crystal  case  theory  remark  zero-point correction to the transition-state energy (relative to the free gas and the empty glass) [eV]  zero-point correction to the reaction energy (from the free gas and the empty glass) [eV]
a-Hf₂Si₂O₅N₂  reaction Si-N + H2 → Si-H + H-N of one molecule with one Si-N bond, at one 1.68 Å bond picked for a low transition state, with the attacked Si bonded to 2 O and 2 N, and the leaving N to 2 Si and 1 Hf at angles of 121° and 128° to the bond  r2SCAN+rVV10  a learned potential made the glass; other bonds change too; the attacked bond doesn't fully break  0.15  0.25